{"formula": "unsupported (100) nanosheet comprising 8 cationic layers of orthorhombic Pca21-HfO2", "case": "polar axis c, with 2 H2O taken up on each face per 25 Å² cell", "xc": "one-shot HSE06 on r2SCAN+rVV10 orbitals and geometries", "remark": "not checked against measurements", "energy relative to the bulk monoclinic (P21/c) phase and free H2O at 0 K [meV per cation]": 76.7, "energy of the crystal that it was cut from relative to the bulk monoclinic (P21/c) phase [meV per cation]": 71.9}
{"formula": "Rh3Si2Y", "sg": "P6/mmm", "case": "r2SCAN structure", "xc": "PBEsol", "ballistic conductance per area (across the (0001) plane) [×10¹⁵ S/m²]": 0.703, "ballistic conductance per area (across the (10-10) plane) [×10¹⁵ S/m²]": 0.253, "ballistic conductance per area (across the (11-20) plane) [×10¹⁵ S/m²]": 0.258, "ballistic conductance per area (across the (10-11) plane) [×10¹⁵ S/m²]": 0.586}